Simulation summary

Substitutional bismuth on the lanthanum site (BiLa) in a sheet of LaFI2 (on 1 of 9 sublattice sites) was studied in DFT (PBEsol), where its substitution energy E_sub equals 5.37 eV. Within rSCAN, FeIn3 (P42/mnm) is found to have a median optical excitation energy of 2.299 eV. A (100) slab of Cs2CaCl2I2 (I4/mmm) (8.1-Å-thick slab) was studied in r2SCAN meta-GGA, where its valence band maximum below the vacuum level equals 5.40 eV. The (100) surface of Ag8In3 (C2/m) (9.0 Å film) was studied in r²SCAN+D3(BJ)-ATM+SOC, where its E_vac − EF equals 4.11 eV. Within SCAN+rVV10, a (10-10) slab of La3BiSe2 (P-3m1) (3.8-Å-thick slab) (remark: doubtful: it includes the strain energy of another functional's geometry) is found to have a specific surface energy of 1.03 J m-2. V3Cr5 (P4/mmm) was studied in DFT (PBEsol), where its bulk modulus K equals 251 GPa. Within r²SCAN+D3(BJ)-ATM, substitutional barium on the rubidium site (BaRb) in Cs4RbCuO2Se (P4/mmm) (on 1 of 4 sublattice sites) (remark: doubtful: it includes the strain energy of another functional's geometry) is found to have a substitution energy E_sub of -0.56 eV. Within optPBE-vdW, a neutral phosphorus-on-gallium antisite defect (PGa) (site 2 of 4) in ordered Ga0.5Al0.5P0.625As0.375 (Pmm2) (32-atom supercell) is found to have a theoretical E_LUMO − E_HOMO of 0.000 eV. The (101) surface of MgGa2Te4 (I-42m) (21.4 Å film) was studied in optB86b-vdW, where its EA equals 4.59 eV. Ta3W2Mo (P2/m) was studied in DFT (PBEsol), where its bulk modulus K equals 255 GPa. The (11-20) surface of Rh3Co4 (R-3m) (5.2 Å film) was studied in DFT (PBEsol), where its specific surface energy equals 2.68 J m-2. Substitutional phosphorus on the nitrogen site (PN) in hexagonal Ni3N (on 1 of 6 sublattice sites) was studied in SOGGA, where its N(E) within ~0.4 eV of EF equals 0.669 states/eV per atom.